CdZn3SeTe3 (R3m) by HISS -> harmonic mean of the directional hole effective masses 0.271 mₑ
Ac1 In1 Se2 (P21/m) by r²SCAN -> harmonic mean of the directional hole effective masses 1.070 mₑ
Bi1 Cu1 Hf1 S4 (Imma) by GGA-PBEsol (remark: doubtful: the gap is so narrow that the bands may be inverted) -> harmonic mean of the directional hole effective masses 0.607 mₑ
Ge2 O9 Si2 Sn1 (C2) by GGA-PBEsol (remark: doubtful) -> harmonic mean of the directional hole effective masses 2.831 mₑ
Ca1 Mn1 O8 Se2 (C2/m) by GGA-PBEsol (remark: doubtful) -> harmonic mean of the directional hole effective masses 3.248 mₑ
Li2HgSiS2Se2 (Fmm2) by r²SCAN (remark: doubtful) -> harmonic mean of the directional hole effective masses 1.027 mₑ
InGaAl3P5 (Imm2) by rMS-RPBEl -> harmonic mean of the directional hole effective masses 0.328 mₑ
Br2 Ca1 F2 Sr1 (P-1) by GGA-PBEsol (remark: doubtful) -> harmonic mean of the directional hole effective masses 1.305 mₑ
Al1 Cs3 H3 Sb3 Sc2 (R3) by GGA-PBEsol (remark: doubtful) -> harmonic mean of the directional hole effective masses 1.577 mₑ
Cd1 O6 Te1 Zn2 (R3) by r²SCAN+D4 (remark: doubtful) -> harmonic mean of the directional hole effective masses 1.942 mₑ
Sn1 Te4 Tl2 Zn2 (C2/m) by SCAN+rVV10 -> harmonic mean of the directional hole effective masses 0.322 mₑ
Al2 Ca1 O6 Zr1 (R3) by SG4 -> harmonic mean of the directional hole effective masses 1.784 mₑ
Al3 As2 Ga3 P4 (P3m1) by r²SCAN -> harmonic mean of the directional hole effective masses 0.279 mₑ, Voigt–Reuss–Hill shear modulus 52.06 GPa, E_VRH 129.6 GPa, elastic stiffness constant C11 163.4 GPa, elastic stiffness constant C12 50.02 GPa
F3 I1 Mn2 (Cm) by r²SCAN+D3(BJ) (remark: not the ground state; doubtful) -> harmonic mean of the directional hole effective masses 8.519 mₑ
Be1 Na2 S4 Sn1 (I-4) by r²SCAN -> harmonic mean of the directional hole effective masses 0.685 mₑ
Ba2 Ca1 Se4 Sr1 (P2/m) by GGA-PBEsol -> harmonic mean of the directional hole effective masses 0.441 mₑ, Voigt–Reuss–Hill shear modulus 25.90 GPa, E_VRH 64.91 GPa, νH 0.253, longitudinal wave speed cL in a polycrystal 4.049 km/s
Au2 Ca1 Ge1 S4 (I222) by TASK -> harmonic mean of the directional hole effective masses 0.675 mₑ
Al1 Ga2 N2 P1 (Imm2) by optB88-vdW (remark: doubtful: the gap is so narrow that the bands may be inverted) -> harmonic mean of the directional hole effective masses 0.448 mₑ
La2LuScO6 (P-6m2) by GGA-PBEsol -> harmonic mean of the directional hole effective masses 1.622 mₑ, Voigt–Reuss–Hill shear modulus 38.15 GPa, E_VRH 102.8 GPa, elastic stiffness constant C11 150.0 GPa, elastic stiffness constant C12 98.90 GPa
Ag1 Cu1 Mg1 Se2 (P2/c) by r²SCAN -> harmonic mean of the directional hole effective masses 0.625 mₑ
Cl6 Cu1 Na2 Rh1 (R3) by r²SCAN (remark: doubtful) -> harmonic mean of the directional hole effective masses 8.198 mₑ
Cl6 Cu2 Na1 Sc1 (R-3) by HSEsol+SOC (remark: doubtful) -> harmonic mean of the directional hole effective masses 2.028 mₑ
SnWMoS6 (Cm) by r²SCAN+D3(BJ) (remark: doubtful) -> harmonic mean of the directional hole effective masses 1.292 mₑ
As1 Ba1 Br1 Sr1 (R3m) by HSE (remark: doubtful) -> harmonic mean of the directional hole effective masses 1.457 mₑ
Al1 Cs1 Te2 (C2/c) by optPBE-vdW -> harmonic mean of the directional hole effective masses 0.924 mₑ
Cd1 Cu2 Se4 Si1 (I-42m) by PBEsol+U+SOC -> harmonic mean of the directional hole effective masses 0.224 mₑ
Bi1 Si1 Te3 (R-3) by r²SCAN+D3(BJ) -> harmonic mean of the directional hole effective masses 0.613 mₑ
RbNa2SbSeS3 (Cm) by r²SCAN -> harmonic mean of the directional hole effective masses 1.796 mₑ
Cd1 H6 Ir1 Li1 (F-43m) by revTPSS -> harmonic mean of the directional hole effective masses 0.791 mₑ
Bi1 Li2 Rb1 (Pmmn) by GGA-PBEsol (remark: doubtful: the gap is so narrow that the bands may be inverted) -> harmonic mean of the directional hole effective masses 0.148 mₑ
Al5 As4 In2 P3 (R3m) by GGA-PBEsol -> harmonic mean of the directional hole effective masses 0.257 mₑ, Voigt–Reuss–Hill shear modulus 37.55 GPa, E_VRH 96.02 GPa, elastic stiffness constant C11 129.0 GPa, elastic stiffness constant C12 46.83 GPa
Mg6 O3 S1 Se2 (P1) by GGA-PBEsol -> harmonic mean of the directional hole effective masses 1.040 mₑ, Voigt–Reuss–Hill shear modulus 16.64 GPa, E_VRH 45.73 GPa, highest phonon frequency at q = 0 for the cell used in the calculation 545.9 cm^-1, energy of mixing ΔE_mix (reference states: Mg3S2Se and Mg3O2Se, both in space group Cc) 38.54 meV atom⁻¹, νH 0.374